Calculated properties

crystal	space group	system	theory	result
Bi2WO6	C2/m, #12	-	DD-RSH-CAM with spin-orbit coupling	computed energy gap 3.7 eV
RbK2ScV2O8	P-3m1	(01-12) surface	r2SCAN meta-GGA	specific surface energy 0.5 J m⁻²
Zn(SH)Br	P63mc, #186	-	G0W0@r2SCAN	offset of the lowest direct bandgap above the fundamental bandgap in one-shot GW before excitonic corrections 0.15 eV
YTi4N5	Immm, #71	(105)-oriented surface	r2SCAN meta-GGA	WF 2.1 eV